Simulation summary

hexagonal ordered In$_{0.5}$Ga$_{0.5}$S in P$\bar{6}$m2, +1.5% biaxial strain in the (0001) plane | r2SCAN+rVV10 (remark: without LO-TO splitting) | highest Γ-point phonon frequency 334 cm^-1